| compound | system | functional | remark | result |
|---|---|---|---|---|
| reaction Ru(dmpd)2* + O* → Ru(dmpd)* + CH3C(CH2)CHC(CH2)(CH3)O* on Ru(10-15) | dmpd: 2,4-dimethylpentadienyl | harmonic transition-state theory on r2SCAN+rVV10//rev-vdW-DF2 | the same calculation in rev-vdW-DF2 missed its lab check on barriers; a much lower path may exist; only an estimate, as no saddle converged | common logarithm of the rate constant of the forward reaction in s⁻¹ per site, at 200 °C and unit coverages -16.8; common logarithm of the rate constant of the forward reaction in s⁻¹ per site, at 300 °C and unit coverages -11.2; common logarithm of the rate constant of the forward reaction in s⁻¹ per site, at 400 °C and unit coverages -7.4; log10(k_rev/s⁻¹) at 300 °C, per site at unit coverages -14.9 |
| the reaction C2H2* → CHC* + H* on Mo(111) | - | harmonic transition-state theory on rev-vdW-DF2 | this method missed its lab check on barriers | lg(k_fwd/s⁻¹) at 200 °C 8.8; lg(k_fwd/s⁻¹) at 300 °C 9.6; lg(k_fwd/s⁻¹) at 400 °C 10.2; log10(k_rev/s⁻¹) at 300 °C, per site at unit coverages 5.7; log10 of the fraction of gas-phase collisions with the surface that lead to reaction at 300 °C 0.0 |